DFT results

CrNa3SiCO7 in P2_1/m / DFT-HSE06 / magnetization M: 0.23 Bohr magnetons per atom
In7FeSe8 in P3m1, close pair / r2SCAN+D3(BJ) (remark: doubtful: the run may have ended in a false, metastable or unconverged electronic or spin state) / pairwise interaction energy ΔE_int (positive = repulsive): 0.069 eV
Zn3PdRh2 in P4/mmm, neutral hydrogen interstitial, 24-atom cell, from the pure elements / DFT-HSE06 (remark: doubtful: it includes the strain energy of another functional's geometry) / formation energy: 0.08 eV
Ga9Ag2Mg3 in C2/m, (010) surface plane, 9.6 Å film / DFT-HSE06 / calculated bandgap energy: 0.00 eV
Ca2BN in C2/m, neutral calcium self-interstitial, 24-atom cell / DFT-r2SCAN / mean density of states in a window of roughly ±0.4 eV centred on EF: 0.339 states/eV per atom
ZnNiRuSc in F-43m, substitutional niobium impurity at the scandium site, 1 in 8 / DFT-PBEsol / mean density of states in a window of roughly ±0.4 eV centred on EF: 0.616 states/eV per atom
HfBa2OS3 in Immm / DFT-r2SCAN / electron effective mass m*: 0.61 m_e
Co4TaNb3Si4 in Pmm2 / DFT-PBEsol / atomic volume: 13.3 A^3/atom
Ru2RhCo3Al6 in Pm, neutral Al-on-Ru antisite (site 1 of 2), 36-atom cell, from the pure elements / DFT-PBEsol / formation energy: 1.25 eV
CuPbF4 in C2/m, (010) surface plane, 11.5 Å film / DFT-r2SCAN (remark: doubtful: the cells may differ in a second way, such as a distortion that only some of them made, so their differences needn't come from the stated change) / ionization potential (IP): 7.57 eV
ZnHg3Se2Te2 in R3m / DFT-PBEsol / G_VRH: 14.39 GPa / Hill Young's modulus EH: 39.15 GPa / C11: 67.16 GPa / C12: 36.16 GPa / C13: 33.40 GPa / C33: 81.47 GPa
Pt3SrP in C2/m / TPSS / mean density of states in a window of roughly ±0.4 eV centred on EF: 0.401 states/eV per atom
IrRuSrSi2 in I-4m2, (100) surface plane, 6.2 Å film / MVS / mean density of states in a window of roughly ±0.2 eV centred on EF: 0.514 states/eV per atom
NiPdSb4 in P2_1/c / r2SCAN+rVV10 / calculated bandgap energy: 0.00 eV
Rh5RuY6 in Cmmm / PET-OMat-S (machine-learned potential) / ΔHf: -0.75 eV atom⁻¹
BiSb3S2Te4 in Pm, sheet, 1 layer / HSEsol / calculated bandgap energy: 1.16 eV
Ti12Zr6O in R-3m, neutral hydrogen interstitial, 38-atom cell / optB88-vdW / mean density of states in a window of roughly ±0.4 eV centred on EF: 1.236 states/eV per atom
Zn2CuAg in R-3m, (11-20) surface plane, 6.9 Å film / DFT-PBEsol (remark: doubtful) / mean density of states in a window of roughly ±0.2 eV centred on EF: 0.407 states/eV per atom
Ge2SnSiO8 in Imm2 / WC / electron effective mass m*: 0.23 m_e
CrAlLa6O2 in Fm-3m / MS0 / mean density of states in a window of roughly ±0.4 eV centred on EF: 0.832 states/eV per atom / spin polarization around the Fermi energy: -0.08 % / largest single-site spin moment (m_max): 3.993 Bohr magnetons
Ca2RhF8 in C2/m, (100) surface, 9.0 Å film / DFT-PBEsol / surface energy: 0.46 J/m2
AlGaPAs in Pmm2, neutral aluminum-on-phosphorus antisite defect, 32-atom cell, from the pure elements / PET-OMat-S (machine-learned potential) / formation energy: 3.18 eV
OsHfAs in P31m / optB88-vdW / mean density of states in a window of roughly ±0.4 eV centred on EF: 0.455 states/eV per atom
TlHClBr in Cm, (010) surface plane, 15.0 Å film / HISS / ionization potential (IP): 6.92 eV